Computed values

Crystal & Space group & Method & Remark & Result \\
\hline
C4H5BrN2O & P-1 & TASK & doubtful & mean electron effective mass 4.58 electron masses \\
Pb$_2$TeSe$_6$ & C2/m, monoclinic & r2SCAN+rVV10 & - & density 6.752 g/cm³; mean distance to the nearest neighbour 2.710 Å; lattice constant a 13.81 Å; lattice constant b 4.014 Å; lattice constant c 9.011 Å; β of the conventional cell 90.05 ° \\
Ag$_2$SbGaTe$_4$ & Aem2, orthorhombic & PET-MAD-S 1.6 (machine-learned potential) & - & volume 34.1 Å³ per atom \\
AlGa$_4$InP$_6$ & Pmm2, orthorhombic & LDA & - & calculated smallest direct gap 1.396 eV \\